Formula  Symmetry  Functional  Net moment with spins free to turn [μB per formula unit]
NaCuCoSe2  No. 156  r2SCAN, by a search for non-collinear orders  0.00
Fe3GaRh2O9  P63/mcm  r2SCAN+U, by a search for non-collinear orders  0.00
MgMn2Zn  No. 225  r2SCAN, by a search for non-collinear orders  3.93
Cu5MnSc6O13  No. 187  r2SCAN+U, by a search for non-collinear orders  0.00
Ti6Mn23  No. 225  r2SCAN, by a search for non-collinear orders  26.79
Cu3FeGaRh3O9  No. 156  r2SCAN+U+rVV10, by a search for non-collinear orders  0.00
Mn2NiGe  No. 119  r2SCAN, by a search for non-collinear orders  0.00
Cu3Ni2Re2O12  No. 201  r2SCAN+U, by a search for non-collinear orders  0.00
Lu2CuO4  No. 139  r2SCAN+U, by a search for non-collinear orders  0.00
iron oxybromide (FeOBr)  No. 29  r2SCAN+U+rVV10, by a search for non-collinear orders  0.00
Na2FeSc3O7  No. 194  r2SCAN+U, by a search for non-collinear orders  0.00
Li4Mn8Fe3GaO16  No. 115  r2SCAN+U, by a search for non-collinear orders  7.27